Calculated properties

With DFT-r2SCAN, we obtain for ScRu3C [Pm-3m] an electronic density of states near the Fermi level (within about 0.2 eV) of 0.554 states/eV per atom.
With r²SCAN+rVV10, we obtain for Ti3Co3Ge2Si [P-6] (shear strain of +3% between the [11-20] and [1-100] directions) an electronic density of states near the Fermi level (within about 0.2 eV) of 0.695 states/eV per atom.
Calculations on Cs2LiAsI6 [P4/mmm] (biaxial ε_∥ = +3%, (001) plane) with DFT-PBE yield an electronic density of states near the Fermi level (within about 0.2 eV) of 0.403 states/eV per atom, an energy relative to the unstrained structure of 7.511 meV/atom and a half-trace of the in-plane stress tensor (compression negative) of 0.822 GPa.
With rSCAN, we obtain for Sr2RuNbO6 [I4/m] (-1% biaxial strain in the (001) plane) an electronic density of states near the Fermi level (within about 0.2 eV) of 0.300 states/eV per atom, a spin polarization ratio near the Fermi energy of -99.79 % and a maximum spin magnetic moment on a single atom of 0.819 μ_B.
Calculations on Pt4VSi3 [Pm] with revTPSS yield an electronic density of states near the Fermi level (within about 0.2 eV) of 0.490 states/eV per atom, a spin polarization ratio near the Fermi energy of 14.55 % and a maximum spin magnetic moment on a single atom of 1.589 μ_B.
With DFT (LDA), we obtain for TaRuN2 [P-6m2] an electronic density of states near the Fermi level (within about 0.2 eV) of 0.911 states/eV per atom and a mean carrier speed at the Fermi energy of 2.569 10⁵ m/s.
Calculations on alpha-Zr with DFT (LDA) yield an electronic density of states near the Fermi level (within about 0.2 eV) of 1.045 states/eV per atom and a mean carrier speed at the Fermi energy of 3.321 10⁵ m/s.
Calculations on Ni4SiGe [P-6m2] with DFT-PBEsol yield an electronic density of states near the Fermi level (within about 0.2 eV) of 0.578 states/eV per atom.